DFT results

* ScCr2AlO6 (R3), neutral Sc vacancy, 40-atom cell, from the pure elements: DFT-PBEsol formation energy 7.2 eV
* MgRh2NiN (P4/mmm, no. 123), neutral Ni-site vacancy (V_Ni), vs. pure elements, 30 atoms/cell: DFT-r2SCAN formation energy 0.6 eV
* PdAgCu4Sn2 (Pm, no. 6), neutral Sn antisite on the Pd site (Sn_Pd), vs. pure elements, 32 atoms/cell: DFT-r2SCAN formation energy 2.3 eV
* PtNi3GeSi3 (R3), neutral Si vacancy, 32-atom cell, from the pure elements: DFT-HSE06 (remark: doubtful: it includes the strain energy of another functional's geometry) formation energy -1.3 eV
* Sr2ScPt4Zn3 (P-4m2, no. 115), neutral Sc-site vacancy (V_Sc), vs. pure elements, 40 atoms/cell: DFT-r2SCAN formation energy 2.5 eV
* ZrInSb2 (Amm2), neutral In-on-Zr antisite, 24-atom cell, from the pure elements: DFT-HSE06 (remark: doubtful: it includes the strain energy of another functional's geometry) formation energy 2.6 eV
* HfGaS (P4/nmm, no. 129), neutral Hf-site vacancy (V_Hf), vs. pure elements, 24 atoms/cell: optB88-vdW (remark: doubtful: it includes the strain energy of another functional's geometry) formation energy 3.5 eV
* AgCu2BiF8 (I422, no. 97), neutral F-site vacancy (V_F), vs. pure elements, 24 atoms/cell: SCAN+rVV10 (remark: doubtful: it includes the strain energy of another functional's geometry) formation energy 4.0 eV
* Cs3TeO4F (P-43m), neutral F interstitial, 36-atom cell, from the pure elements: r2SCAN+rVV10 formation energy -1.7 eV
* LiB6C (Amm2, no. 38), neutral B-site vacancy (V_B) (site 3 of 5), vs. pure elements, 64 atoms/cell: rev-vdW-DF2 (remark: doubtful: it includes the strain energy of another functional's geometry) formation energy 4.9 eV
* BaPd6Sb4 (P-6m2, no. 187), neutral Sb antisite on the Pd site (Sb_Pd) (6-fold site), vs. pure elements, 33 atoms/cell: DFT-HSE06 (remark: doubtful: it includes the strain energy of another functional's geometry) formation energy 1.6 eV
* MgCd2Zn3Se6 (P3m1, no. 156), neutral Mg antisite on the Cd site (Mg_Cd) (site 1 of 2), vs. pure elements, 36 atoms/cell: DFT-HSE06 (remark: doubtful: it includes the strain energy of another functional's geometry) formation energy -1.4 eV
* Pt5AlSi (P4/mmm, no. 123), neutral Pt-site vacancy (V_Pt) (12-fold site), vs. pure elements, 28 atoms/cell: PET-OMat-S (machine-learned potential) formation energy 0.9 eV
* Ti3Ru2 (P4/mmm, no. 123), neutral Ru antisite on the Ti site (Ru_Ti) (site 2 of 4), supercell size: 40 atoms, chemical potential limit: Ru-rich: DFT-r2SCAN formation energy -2.1 eV
* YAu2Ga2 (I4/mmm, no. 139), neutral Au interstitial (Au_i), vs. pure elements, 25 atoms/cell: DFT-r2SCAN formation energy 1.1 eV
* ZrTi3Pt4Si4 (Pm, no. 6), neutral Zr antisite on the Pt site (Zr_Pt) (site 2 of 4), vs. pure elements, 24 atoms/cell: rev-vdW-DF2 (remark: doubtful: it includes the strain energy of another functional's geometry) formation energy 2.5 eV
* Ti2Ru4PtAl3 (R3m), neutral Pt-on-Ru antisite (site 2 of 4), 30-atom cell, from the pure elements: r2SCAN+SOC (remark: doubtful: it includes the strain energy of another functional's geometry) formation energy -0.9 eV
* Ta2WMo2 (Fmm2), neutral Ta-on-W antisite, 35-atom cell, from the pure elements: DFT-r2SCAN formation energy -0.1 eV
* Na2Li2ZrO4 (C2/m), neutral Li vacancy, 27-atom cell, from the pure elements: DFT-r2SCAN formation energy 4.7 eV
* TiW6 (R-3m, no. 166), neutral W-site vacancy (V_W) (next to 3 Ti and 11 W), supercell size: 28 atoms, chemical potential limit: Ti-rich: DFT-r2SCAN formation energy 4.9 eV
* Sc2MnPd9 (P4/mmm, no. 123), neutral Mn antisite on the Pd site (Mn_Pd) (site 1 of 4), vs. pure elements, 24 atoms/cell: DFT-r2SCAN formation energy -0.5 eV
* KTe3O6F (R-3, no. 148), neutral K-site vacancy (V_K), vs. pure elements, 44 atoms/cell: DFT-r2SCAN formation energy 5.3 eV
* KCuH2 (C2/m, no. 12), neutral H-site vacancy (V_H) (site 1 of 2), vs. pure elements, 32 atoms/cell: r2SCAN+D3(BJ)-ATM formation energy 1.4 eV
* Mg5ZnIn2 (C2/m, no. 12), neutral In-site vacancy (V_In), vs. pure elements, 32 atoms/cell: SCAN+rVV10 (remark: doubtful: it includes the strain energy of another functional's geometry) formation energy 1.0 eV